Simulation summary

When vacancy (CN = 4 site) neighboring Ge and Sc (Y2O3 host, Δμ(O) = −2 eV) is calculated with our DFT code (r2SCAN, Freysoldt), the thermal ionisation energy of the first trapped electron is 2.27 eV and the optical trap depth of the first electron is 4.26 eV.
When threefold vacancy beside Sn in HfO2 at Δμ(O) = −4 eV is calculated with VASP (PBEsol, Makov-Payne), the thermal ionisation energy of the first trapped electron is 1.80 eV, the optical trap depth of the first electron is 3.15 eV, the effective Hubbard U of the defect is -0.512 eV and the binding energy E_bind is 0.393 eV.
When 3-fold VO with two dopant neighbors in Ti-doped ZrO2 at Δμ(O) = −4 eV is calculated with HSE06 hybrid DFT, the thermal ionisation energy of the first trapped electron is 2.13 eV, the defect relaxation energy for the first captured electron is 0.972 eV, the optical trap depth of the first electron is 3.10 eV, the effective Hubbard U of the defect is 0.243 eV and the binding energy E_bind is 1.04 eV.